Co1 Hf2 Ni1 in Fm3̄m / r2SCAN meta-GGA / nearest-neighbour bond length d(Hf–Co): 2.74 Å / nearest-neighbour bond length d(Hf–Ni): 2.74 Å
ordered Mg₀.₈Cd₀.₂Se in P3m1 / r2SCAN + spin-orbit coupling / energy separation of the spin-split valence bands: 0.00 meV / spin splitting ΔCB: 0.00 meV / coefficient α of the linear-in-k spin splitting in the conduction band: 0.08 eV Å